First-principles data

| Compound | Space group | Case | Theory | Remark | Result |
|---|---|---|---|---|---|
| Mg4SSe2Te | Fmm2 | - | r²SCAN | - | strong-absorption edge at α = 10 × 10⁴ cm⁻¹ 4.278 eV; reflectance at 589 nm 14.89 %; index of refraction at 589 nm 2.257; extinction coefficient at 589 nm 0.000; index of refraction at 193 nm 2.189; extinction coefficient at 193 nm 1.678 |
| monoclinic BaGeO5Zr | #15 | - | N12-SX | - | strong-absorption edge at α = 10 × 10⁴ cm⁻¹ 6.570 eV; reflectance at 589 nm 9.046 %; index of refraction at 589 nm 1.860; extinction coefficient at 589 nm 0.000; index of refraction at 193 nm 2.445; extinction coefficient at 193 nm 0.099 |
| orthorhombic O4PRb2Tl | #44 | - | HSE06 | - | strong-absorption edge at α = 10 × 10⁴ cm⁻¹ 5.284 eV; reflectance at 589 nm 6.861 %; index of refraction at 589 nm 1.710; extinction coefficient at 589 nm 0.000; index of refraction at 193 nm 2.141; extinction coefficient at 193 nm 0.600 |
| tetragonal BaHgKSb | #129 | - | PBEsol | - | strong-absorption edge at α = 10 × 10⁴ cm⁻¹ 1.028 eV; reflectance at 589 nm 55.65 %; index of refraction at 589 nm 3.347; index of refraction at 193 nm 0.964; extinction coefficient at 193 nm 1.728 |
| CsInSe | P4/nmm | - | SCAN | - | strong-absorption edge at α = 10 × 10⁴ cm⁻¹ 2.237 eV; reflectance at 589 nm 27.21 %; index of refraction at 589 nm 3.112; extinction coefficient at 589 nm 0.439; index of refraction at 193 nm 1.161; extinction coefficient at 193 nm 1.062 |
| orthorhombic dicalcium stannate (Ca2SnO4) | #70 | - | HSE06 | - | strong-absorption edge at α = 10 × 10⁴ cm⁻¹ 4.897 eV; reflectance at 589 nm 8.597 %; index of refraction at 589 nm 1.830; extinction coefficient at 589 nm 0.000; index of refraction at 193 nm 2.067; extinction coefficient at 193 nm 0.560 |
| monoclinic MgPbSnTe3 | #15 | C2 order with 71% unlike pairs | r²SCAN | doubtful: a label or description may not fit the structure that was computed | strong-absorption edge at α = 10 × 10⁴ cm⁻¹ 1.221 eV; reflectance at 589 nm 55.96 %; index of refraction at 589 nm 4.643; extinction coefficient at 589 nm 3.214; index of refraction at 193 nm 1.418; extinction coefficient at 193 nm 2.000 |
| stannite CZSiS | #121 | +1.6% biaxial strain in the (110) plane, other dimensions held | PBEsol | - | strong-absorption edge at α = 10 × 10⁴ cm⁻¹ 2.465 eV; reflectance at 589 nm 28.10 %; index of refraction at 589 nm 3.236; extinction coefficient at 589 nm 0.243; index of refraction at 193 nm 2.521; extinction coefficient at 193 nm 1.949 |
| tetragonal AlH5Na2 | #123 | +2.4% biaxial strain in the (110) plane | r²SCAN+rVV10 | - | strong-absorption edge at α = 10 × 10⁴ cm⁻¹ 5.232 eV; reflectance at 589 nm 7.783 %; index of refraction at 589 nm 1.774; extinction coefficient at 589 nm 0.000; index of refraction at 193 nm 2.540; extinction coefficient at 193 nm 0.853 |
| orthorhombic F5HHfK2 | #38 | at 4 GPa | MS1 | - | strong-absorption edge at α = 10 × 10⁴ cm⁻¹ 6.049 eV; reflectance at 589 nm 5.721 %; index of refraction at 589 nm 1.629; extinction coefficient at 589 nm 0.000; index of refraction at 193 nm 2.012; extinction coefficient at 193 nm 0.752 |
| trigonal HfPtS3Te | #156 | +1.5% uniaxial strain along [0001] | HSE12s | - | strong-absorption edge at α = 10 × 10⁴ cm⁻¹ 1.868 eV; reflectance at 589 nm 42.99 %; index of refraction at 589 nm 4.249; extinction coefficient at 589 nm 1.504; index of refraction at 193 nm 2.740; extinction coefficient at 193 nm 1.732 |
| Te2O3F2 | P-1 | +3.6% uniaxial strain along [100] | OFR2 | - | strong-absorption edge at α = 10 × 10⁴ cm⁻¹ 3.762 eV; reflectance at 589 nm 15.09 %; index of refraction at 589 nm 2.270; extinction coefficient at 589 nm 0.000; index of refraction at 193 nm 2.067; extinction coefficient at 193 nm 1.184 |